{"formula": "hydroxylated m-ZrO2(-111) surface (4.5 bridging OH/nm²)", "case": "reaction O-H* + HfI4 → O-HfI3* + HI, 1.33 nm² periodic slab model", "xc": "optB88-vdW//r²SCAN+rVV10", "remark": "not checked against measurements; other bonds change too", "ΔE, separated reactants → adsorbed products [eV]": -2.05, "energy of the separated products relative to the separated reactants [eV]": -1.45, "energy of desorption of the volatile product [eV]": 0.59}
{"formula": "monoclinic (P21/c) ZrO2 with Lu on 3.12% of the cation sites and Nb on 3.12% of the cation sites", "case": "stress-free, one quasi-random Zr30LuNbO64 cell", "xc": "r2SCAN", "direction-averaged clamped-strain static permittivity": 20.4, "smallest principal value of ε_r^S (static)": 16.6, "intermediate principal component of the static permittivity tensor (clamped)": 21.4, "maximum principal value of the clamped static dielectric tensor (constant strain)": 23.2}
{"formula": "the reaction CH3C(O)NC* → CH3CO* + CN* on Ir(111)", "xc": "rev-vdW-DF2", "transition-state N–C bond length for the bond being broken [Å]": 1.83, "magnitude of the imaginary vibrational wavenumber at the saddle point, slab kept rigid [cm^-1]": 363, "net adsorbate charge at the transition state from Bader analysis [e]": -0.80, "ZPE difference between transition state and initial state [eV]": -0.07}
{"formula": "O6Re2Sb", "sg": "C2/c, #15", "case": "structure optimized with r2SCAN, axes chosen so that a > c > b", "xc": "HSE06 + Boltzmann transport with a constant mean free path", "remark": "not checked against measurements", "transverse orbital magnetoresistance Δρ/ρ at Bλ = 100 T nm (averaged over three axes) [%]": 1.2, "transverse orbital magnetoresistance Δρ/ρ at Bλ = 1000 T nm (averaged over three axes) [%]": 39, "ordinary (orbital) longitudinal magnetoresistance averaged over three axes at a field–mean-free-path product of 100 T nm [%]": 0.54, "ordinary (orbital) longitudinal magnetoresistance averaged over three axes at a field–mean-free-path product of 1000 T nm [%]": 11}
{"formula": "SiC", "sg": "F-43m", "case": "(111) surface, 20.1 Å slab, relaxed in the 1×1 cell, cut between atomic planes 1.89 Å apart, with Si outermost on one side and C on the other, on the side cut with C outermost, for the Si atom 0.42 Å below the outermost atom", "xc": "r2SCAN", "remark": "may depend on the slab's thickness", "outward relaxation relative to the bulk-terminated position [Å]": 0.04, "lateral atomic relaxation from the bulk-truncated position [Å]": 0.00, "q_Bader [e]": 2.80, "nearest Si–C separation [Å]": 1.827, "site-resolved magnetic moment [Bohr magnetons]": 0.05}
{"formula": "first intermediate in the aqueous oxidation of the Si-Ge bond of SiH2(OH)-Ge(SiH3)3 (a cluster model of SiGe) by H2O2", "case": "3 further explicit waters, etchant at 1 mol/L, multistep oxidation; at this point: adduct", "xc": "ωB97M-V/SMD//B3LYP-D4", "Wiberg index of the scissile Si–Ge bond to the leaving group": 0.84, "IAO atomic charge at the Si centre [e]": 0.98, "IAO-derived partial atomic charge on the Ge being displaced [e]": -0.35}
{"formula": "amorphous InGaZnO4 with a low mass density of 5.24 g cm⁻³", "case": "O atom (bonded to 2 In and 1 Ga at 1.89 to 2.21 Å), pristine, quenched model 2", "xc": "r²SCAN with semicore states", "remark": "such values missed their lab check; a learned potential made the glass", "C_Q (e²qQ/h) of ¹⁷O [MHz]": 6.34}
{"formula": "dangling bond on a Si atom back-bonded to three O atoms near the interface between nitrided SiO2 and Si(001)", "case": "within non-crystalline SiO2, 5.9 Å from interface no. 1", "xc": "TASK", "remark": "one site in one model; one charge is only metastable; the same calculation in HSE06 missed its lab check", "E_t − E_v (+1/0), Si [eV]": -0.12, "E_t − E_v (0/-1), Si [eV]": 1.85}
{"formula": "pristine RuAl(110)", "case": "C atom (in C14H17Ru; bonded to 2 C and Ru, and to Ru of the surface) of reacted Ru(EtCp)2 (split into C14H17Ru (on Al and Ru) and H (on Ru)), surface coverage 1.00 nm⁻²", "xc": "RPBE ΔSCF on r²SCAN+rVV10 geometries", "remark": "not checked against measurements; other products may be lower", "C 1s binding energy shift relative to C bonded to H, 2 C and Ru in gas-phase Ru(EtCp)2 (1.43, 1.43 and 2.18 Å from its heavy neighbors), with the adsorbate-free surface's work function added [eV]": -0.84}
{"formula": "wurtzite ZnO", "sg": "P63mc", "case": "N on O's site next to a vacancy of O, charge -1, Cs symmetry, local vibrational mode: the highest of 3", "xc": "PBEsol at r²SCAN's lattice", "remark": "its lab check passed, but had no case like this", "vibrational frequency in the harmonic approximation [cm^-1]": 620}
{"formula": "Zn ad-cluster of 2 atoms on Ru(0001)", "case": "minimum-energy piled-up or vertical arrangement", "xc": "r²SCAN+rVV10", "remark": "the program warned about an electronic state", "min. d(Zn–Zn), intracluster [Å]": 2.46, "minimum distance to surface Ru atoms [Å]": 2.55, "net Bader charge of the cluster [e]": 0.33, "net spin magnetization of the cluster by Hirshfeld partitioning [Bohr magnetons]": 0.0, "cluster–substrate binding energy excluding the relaxation of the detached cluster (positive = bound) [eV]": 2.82}
{"formula": "amorphous TiO2 with 4.1 OH/nm²", "case": "reaction RuCpEt(CO)2 → Ru(C5H5)Et(CO)* + CO (RuCpEt(CO)2 = dicarbonyl(cyclopentadienyl)(ethyl)ruthenium), supercell area 1.46 nm², p_gas = 10 Pa", "xc": "transition-state theory on HSE06-D3(BJ)//r²SCAN+rVV10", "remark": "r2SCAN+rVV10 missed its lab check on sticking probabilities; one patch of a glass that a learned potential made; with estimated vibrations", "log10 k_fwd (k_fwd in s⁻¹, adsorbed reactant) at 250 °C": -8.4}
{"formula": "the reaction Ti(CH3CH(CH2)CH3)Br3* → TiBr3* + CH3CH(CH2)CH3* on Al-terminated Al3Ti(110)", "xc": "r²SCAN+rVV10//rev-vdW-DF2", "remark": "the same calculation in rev-vdW-DF2 missed its lab check", "energy barrier for the surface reaction from the adsorbed initial state [eV]": 0.45}
{"formula": "Al(CH3)Cl adsorbed on Al-terminated Al3Ta(110)", "xc": "rev-vdW-DF2", "net QTAIM charge on the adsorbate [e]": -0.32, "ΔΦ (after minus before adsorption) at one adsorbate per 1.4 nm² [eV]": 0.10, "highest adsorbate normal-mode frequency (harmonic approximation) [cm^-1]": 3004}
{"formula": "gas-phase reaction AlCl2(NHiPr) → AlCl2 + NHiPr", "xc": "a collision-limit estimate on ωB97M-V//PBE0-D3(BJ)", "remark": "not checked against measurements", "log10(k∞,max/s⁻¹) at 200 °C": -27.1, "log10(k∞,max/s⁻¹) at 300 °C": -18.8, "log10(k∞,max/s⁻¹) at 400 °C": -13.0}
{"formula": "clean silicon (111) surface with a 2×2 array of adatoms", "case": "reaction BH3(g) → BH2* + H* (dissociative adsorption; BH2 goes to the Si rest atom and H to the Si adatom) at an adatom and the nearest rest atom (bare Si and bare Si), 1.54 nm² simulation cell", "xc": "rev-vdW-DF2//r²SCAN+rVV10", "remark": "r2SCAN+rVV10 missed its lab check on barriers", "activation energy from the adsorbed state [eV]": 0.66, "apparent activation energy (TS relative to the separated reactants) [eV]": -0.86, "reverse reaction barrier [eV]": 0.64}